First-principles data

crystal & symmetry & system & expt. & method & remark & result \\
\hline
In2GaAlO6 & R3 & -0.75% uniaxial strain along [1-100] & - & GGA-PBEsol & doubtful & direction-averaged hole mass m_h (harmonic mean) 1.632 m0 \\
TiO2 & #154 & +0.8% biaxial strain in the (0001) plane & unstrained TiO2 (anatase, I41/amd): hole mass = 0.8 m_e (298 K) & GFN1-xTB (tight binding) & doubtful & direction-averaged hole mass m_h (harmonic mean) 2.612 m0 \\
SrCaZrTiO6 & #112 & - & - & r²SCAN+D3(BJ)-ATM & doubtful & direction-averaged hole mass m_h (harmonic mean) 1.464 m0 \\
Cs2PbF6 & #225 & at 1 GPa & - & r²SCAN & doubtful & direction-averaged hole mass m_h (harmonic mean) 5.217 m0 \\
GeSi2 & Cm & +1.5% uniaxial strain along [001], other dimensions held & - & DFT-LDA & - & direction-averaged hole mass m_h (harmonic mean) 0.163 m0 \\
InAlO3 & #194 & at 3 GPa & - & PBE+D3 & - & direction-averaged hole mass m_h (harmonic mean) 1.432 m0 \\
ZnHgSSe & P3m1 & at 1 GPa & - & GGA-PBE & doubtful: the gap is so narrow that the bands may be inverted & direction-averaged hole mass m_h (harmonic mean) 0.088 m0 \\
sulvanite-type Cu3TaSe4 & #215 & +1.6% uniaxial strain along [111] & - & r²SCAN & - & direction-averaged hole mass m_h (harmonic mean) 0.656 m0; strain energy per atom 0.929 meV per atom; σ_uniaxial (tensile > 0) 0.818 GPa \\
ordered In0.5Ga0.5Se & #186 & - & - & r²SCAN+rVV10 & - & direction-averaged hole mass m_h (harmonic mean) 0.247 m0 \\
Sc3AlN4 & C2/m & - & - & GGA-PBE & - & direction-averaged hole mass m_h (harmonic mean) 0.405 m0 \\
TaMo2ReS8 & #25 & -1% biaxial strain in the (010) plane & - & PBE+D3(BJ) & - & direction-averaged hole mass m_h (harmonic mean) 0.769 m0; strain energy per atom 3.360 meV per atom; mean in-plane stress (negative in compression) -2.932 GPa \\
GeTi3O8 & #12 & - & - & r²SCAN & - & direction-averaged hole mass m_h (harmonic mean) 1.959 m0; arithmetic mean of the Voigt and Reuss shear moduli 125.3 GPa; Young's modulus (Voigt–Reuss–Hill average) 320.0 GPa; Hill-averaged Poisson ratio 0.277; polycrystalline P-wave velocity 9.296 km/s \\